First-principles data

We ran r2SCAN on HSE06 geometries on the vacancy-Zn pair (V(N)–Zn(Al)) in AlN (charge -1, spin 1/2, about Cs symmetry, nucleus: N with 4 Al at 1.88 to 1.90 Å, 3.72 Å from the atom with the most spin, mean of 2 alike) (remark: in a test radical the isotropic part was over 25% off the all-electron value) and found that its isotropic ¹⁴N hfcc is 14.4 MHz and its nitrogen-14 anisotropic hyperfine parameter (A∥ − a)/2 is 1.48 MHz.